First-principles data

We ran r2SCAN on TiTa4VC4 (C2/m) (+2% biaxial strain in the (001) plane) and found that its near-Fermi-level density of states (DOS, window half-width ≈ 0.2 eV) is 0.276 states/eV per atom.

We ran LDA on Ti5CN4 (R-3m) and found that its near-Fermi-level density of states (DOS, window half-width ≈ 0.2 eV) is 0.376 states/eV per atom.

We ran PBE on Heusler Rh2MnSn (Fm-3m) and found that its near-Fermi-level density of states (DOS, window half-width ≈ 0.2 eV) is 0.487 states/eV per atom, its mean magnitude of the group velocity on the Fermi surface is 4.170 10⁵ m/s, its DOS spin polarization near E_F is 12.71 % and its maximum site-projected spin moment is 3.780 μB.

When Al6TaW (C2/m) is calculated with SCAN, the near-Fermi-level density of states (DOS, window half-width ≈ 0.2 eV) is 0.384 states/eV per atom.